Al2Sc [Fd-3m] | PBEsol on rescaled r2SCAN geometries (remark: not checked against measurements) | bulk ballistic conductance per unit area along [011] at 300 K 0.545 ×10¹⁵ S/m²
Os2Al3 [I4/mmm] | RPBE on rescaled r2SCAN geometries (remark: not checked against measurements) | bulk ballistic conductance per unit area along [100] at 300 K 0.537 ×10¹⁵ S/m²